DFT results

[r2SCAN meta-GGA] AlFe7B6 (Pmma): formation energy = -0.27 eV atom⁻¹
[r2SCAN meta-GGA] Hf2Al2Ca3SiO12 (I4_1/acd): formation energy = -3.50 eV atom⁻¹
[r2SCAN+rVV10] Ta6Sr5O20 (P-1): formation energy = -3.35 eV atom⁻¹
[r2SCAN meta-GGA] Ir3Pb5O14 (R-3m): formation energy = -1.06 eV atom⁻¹